First-principles data

When a Sn–Fe defect pair (Sn_{Si}–Feᵢ) in diamond cubic silicon (charge +1, spin 3/2, about C2v symmetry, nucleus: Sn with 4 Si at 2.53 to 2.61 Å and 1 Fe at 2.76 Å, part of the defect, 2.76 Å from the atom with the most spin) is calculated with HSE06, the net unpaired spin inside the atomic Voronoi polyhedron is 0.042 electrons, the l = 0 projected spin population in the atom's PAW sphere is 0.003 electrons, the local p-channel spin population (PAW-sphere projection) is 0.028 electrons and the d-orbital spin population in the atom's PAW sphere is -0.002 electrons. When Cr incorporated on the Si sublattice (Cr_{Si}) in 4H-silicon carbide (space group No. 186) (4H polytype, charge 0, spin 1, on the quasi-cubic site of Si, about C3v symmetry, nucleus: Cr with 4 C at 1.94 to 1.97 Å, part of the defect and with the most spin) is calculated with r2SCAN on HSE06 geometries, the net unpaired spin inside the atomic Voronoi polyhedron is 2.078 electrons.